First-principles data

compound & symmetry & case & method & remark & result \\
\hline
CoSi2 & Fm-3m & Sb migration by the vacancy mechanism, on Si's site, paired with a vacancy of Si & RPBE on r2SCAN geometries & not checked against measurements; an upper bound; activation energies built on it missed their lab check & E$_m$ (3D) 1.58 eV; E$_{saddle}$,max (solute hops) − E$_{min}$ (solute–vacancy pair) 1.15 eV \\
reaction Hf(CH3)2Cp2* + H* → Hf(CH3)2(Cp)* + CpH* on Si-terminated HfSi(210) (axes b < c < a) & - & - & rev-vdW-DF2 & this method puts whole depositions too far uphill & ΔE$_r$ (each adsorbed species calculated separately) -0.58 eV \\
CuInP2S6-type monolayer of CuGaP2Se6 at the transition state of uniform reversal with its dipole like the polar form's & - & the polar form is taken with its dipole pointing up, in an applied vertical field D/ε0, positive upward, atoms held fixed & DFT-PBEsol & not checked against measurements & energy relative to its polar form at 2 V/nm 41.15 meV per 10-atom cell \\
Al(acetylacetonato)(CH$_3$)$_2$ on a (100)-oriented Rh substrate & - & acac: acetylacetonate & rev-vdW-DF2 & - & shortest C-Rh distance (adsorbate C, surface Rh) 2.11 Å; shortest O-Rh distance (adsorbate O, surface Rh) 2.14 Å; d(Al–C) in the adsorbate 1.97 Å; longest carbon-carbon bond length in the adsorbate 1.51 Å; d(Al–O) in the adsorbate 1.86 Å; d(C–O) in the adsorbate 1.40 Å \\